| compound | case | functional | remark | result |
|---|---|---|---|---|
| non-crystalline SiO2 with 4.1 surface OH groups per square nanometer | reaction O-H* + MoO2Cl2 → O-MoO2Cl* + HCl at a full inhibitor layer of (3-aminopropyl)triethoxysilane (bound by APTES + H* → SiC7H18NO2* + C2H6O; 1.4 per nm²), in-plane cell area 1.45 nm² | HSE06-D3(BJ)//r2SCAN+rVV10 | not checked against measurements; an unconfirmed saddle; one patch of a glass that a learned potential made; the slab has a lower form | transition-state energy (relative to the separated reactants) 0.06 eV; activation barrier (from the adsorbed state) 1.15 eV |
| low-density amorphous InGaZnO4 (5.24 g/cm³) | O atom (neighbours Ga at 1.83 Å (which has 4 O), Zn at 1.91 Å (3 O), In at 2.14 Å (6 O)), no defects, quench #3, broadening = 1 eV, energy calibrated to expt. ZnO peak | r2SCAN with half a core hole | such values missed their lab check; a learned potential made the glass | onset of the O K-edge absorption (where the cross-section reaches 0.25 Mb) 532.35 eV; centroid of the O K-edge absorption (over 528 to 548 eV) 538.83 eV; peak energy of the O K-edge absorption (1st of 4 peaks) 534.5 eV; peak energy of the O K-edge absorption (2nd of 4 peaks) 536.0 eV; peak energy of the O K-edge absorption (3rd of 4 peaks) 539.3 eV; peak energy of the O K-edge absorption (4th of 4 peaks) 541.6 eV |